Calculated properties

Q: What does r2SCAN give for Au5ZnIn [Cmcm]?
A: The absorption of a small sphere in water (400 to 700 nm) is 18 μm²/μm³ and the absorption of a small sphere in water (700 to 1350 nm) is 3.2 μm²/μm³.

Q: What does r2SCAN+U give for rhombohedral CaNiO$_3$ [R-3c, rhombohedral]?
A: The absorption of a small sphere in water (400 to 700 nm) is 29 μm²/μm³ and the absorption of a small sphere in water (700 to 1350 nm) is 10 μm²/μm³.

Q: What does r2SCAN give for La3NiRh2InSn2 [Amm2]?
A: The absorption of a small sphere in water (400 to 700 nm) is 14 μm²/μm³ and the absorption of a small sphere in water (700 to 1350 nm) is 4.5 μm²/μm³.

Q: What does r2SCAN give for tetragonal Sr$_2$Pd$_3$AgIn$_4$ [P-4m2, tetragonal]?
A: The absorption of a small sphere in water (400 to 700 nm) is 36 μm²/μm³ and the absorption of a small sphere in water (700 to 1350 nm) is 4.4 μm²/μm³.

Q: What does r2SCAN give for orthorhombic TiPTe [Immm, orthorhombic]?
A: The absorption of a small sphere in water (400 to 700 nm) is 9.6 μm²/μm³ and the absorption of a small sphere in water (700 to 1350 nm) is 4.0 μm²/μm³.

Q: What does r2SCAN give for Sr2InSn6 [Immm]?
A: The absorption of a small sphere in water (400 to 700 nm) is 12 μm²/μm³ and the absorption of a small sphere in water (700 to 1350 nm) is 5.7 μm²/μm³.

Task: estimate the r2SCAN result for orthorhombic MgNi$_2$Ir [Cmmm, orthorhombic].
Answer: absorption of a small sphere in water (400 to 700 nm) 18 μm²/μm³ and absorption of a small sphere in water (700 to 1350 nm) 4.1 μm²/μm³

Task: estimate the r2SCAN result for tetragonal La$_2$Au$_4$Zn$_3$In [P-4m2, tetragonal].
Answer: absorption of a small sphere in water (400 to 700 nm) 26 μm²/μm³ and absorption of a small sphere in water (700 to 1350 nm) 4.2 μm²/μm³

Task: estimate the r2SCAN result for tetragonal La$_2$MnZnN [P4/mmm, tetragonal].
Answer: absorption of a small sphere in water (400 to 700 nm) 24 μm²/μm³ and absorption of a small sphere in water (700 to 1350 nm) 6.2 μm²/μm³

Q: What does r2SCAN give for cubic CoRuP [F-43m, cubic]?
A: The absorption of a small sphere in water (400 to 700 nm) is 20 μm²/μm³ and the absorption of a small sphere in water (700 to 1350 nm) is 5.4 μm²/μm³.

Q: What does r2SCAN give for cubic Ba$_2$AgSn [Fm-3m, cubic]?
A: The absorption of a small sphere in water (400 to 700 nm) is 22 μm²/μm³ and the absorption of a small sphere in water (700 to 1350 nm) is 6.2 μm²/μm³.

Task: estimate the r2SCAN result for TaW3Mo4 [Immm].
Answer: absorption of a small sphere in water (400 to 700 nm) 10 μm²/μm³ and absorption of a small sphere in water (700 to 1350 nm) 4.3 μm²/μm³